{"compound": "MgIrZn", "space_group": "Imma", "system": "Au substituting for Ir, 25% Au", "method": "r²SCAN", "cell parameter a [angstrom]": 4.953, "unit cell dimension b [angstrom]": 5.549, "cell parameter along the c axis [angstrom]": 6.990, "mean dopant-site bond length (CN = 12) [angstrom]": 2.840, "ΔV_atom/V_atom [%]": 2.370}
{"compound": "NiMgSi(100) slab", "space_group": "P4/nmm, #129", "system": "film 5.8 angstroms in thickness", "method": "r²SCAN+rVV10", "surface energy [J/m²]": 1.49}
{"compound": "Cs2InCl5", "space_group": "I4mm", "method": "GGA-PBEsol", "⟨ε_∞⟩": 2.697, "polarization-averaged long-wavelength refractive index": 1.642, "birefringence Δn (n_e − n_o)": -0.042}
{"compound": "SrPdAuAsSb", "space_group": "P4/nmm", "method": "GGA-PBEsol", "V/N [Å³ per atom]": 22.3}
{"compound": "Ni₆TiGe", "space_group": "P4/mmm, #123", "system": "neutral Ni vacancy (next to 4 Ge and 8 Ni), 32-atom cell, chemical potentials of the pure elements", "method": "MACE-MPA-0 (machine-learned potential)", "E_f [eV]": 0.96}
{"compound": "PdSc₆Si₂", "space_group": "P6̄2m, #189", "method": "SevenNet-l3i5 (machine-learned potential)", "stiffness matrix element C44 [GPa]": 39.58, "Hill-averaged Poisson ratio": 0.370, "isotropic aggregate V_P [km s⁻¹]": 5.647, "transverse sound velocity v_t of the polycrystalline aggregate [km s⁻¹]": 2.567, "Debye temperature from elastic constants [K]": 314.0}
{"compound": "Ga₂Ni₅Pt₂(110) slab", "space_group": "C2/m, #12", "system": "film 6.8 angstroms in thickness", "method": "HSE", "theoretical E_gap [eV]": 0.00}
{"compound": "WIn₂Ba₃O₉", "space_group": "P3̄m1, #164", "system": "neutral In on the Ba site (site 2 of 2), periodic cell with 45 atoms", "method": "r²SCAN", "net μ_spin per cell [μ_B]": 1}
{"compound": "UNa₂O₃(010) slab", "space_group": "C2/m, #12", "system": "film 5.1 angstroms in thickness", "method": "GGA-PBEsol", "mean NN distance [angstrom]": 2.151, "film thickness (nucleus to nucleus) [angstrom]": 3.374, "shortest interatomic distance [angstrom]": 1.918}
{"compound": "Cs2AlHF4", "space_group": "P4/mmm", "method": "GGA-PBEsol", "shear modulus (VRH average) [GPa]": 15.09, "Hill-averaged Young's modulus [GPa]": 37.76, "stiffness matrix element C11 [GPa]": 48.20, "stiffness matrix element C12 [GPa]": 5.93, "stiffness matrix element C13 [GPa]": 17.07, "stiffness matrix element C33 [GPa]": 54.19}
{"compound": "SnGe₄S₂Se₃(112̄0) slab", "space_group": "R3m, #160", "system": "film 7.8 angstroms in thickness", "method": "r²SCAN-L", "remark": "doubtful: it includes the strain energy of another functional's geometry", "surface energy [J/m²]": 0.10}
{"compound": "NiSe", "space_group": "P3̄m1, #164", "method": "r²SCAN+rVV10", "E_form [eV per atom]": -0.27, "lab value": "NiSe (phase not stated): formation enthalpy = -14.1 kcal/mol (298 K)"}
{"compound": "CoRhSrSi₂(100) slab", "space_group": "I4̄m2, #119", "system": "film 8.0 angstroms in thickness", "method": "LDA", "remark": "doubtful: it includes the strain energy of another functional's geometry", "surface energy [J/m²]": 1.65}
{"compound": "PdSr₂Ba₆(111) slab", "space_group": "Fm3̄m, #225", "system": "film 21.6 angstroms in thickness", "method": "r²SCAN", "vacuum work function [eV]": 2.39}
{"compound": "Cs₂Cd₂AsBi", "space_group": "P4mm, #99", "system": "Ga incorporated on the Cd sublattice, site fraction 1/8", "method": "vdW-DF2", "remark": "doubtful: it includes the strain energy of another functional's geometry", "energy of substitution [eV]": 0.11}
{"compound": "Fe3Pt2Ni3", "space_group": "Pmmm", "system": "neutral Fe vacancy (site 1 of 3), 32-atom cell", "method": "r²SCAN", "average outward movement of the atoms coordinating the defect site [angstrom]": -0.034, "largest host-atom relaxation distance [angstrom]": 0.108}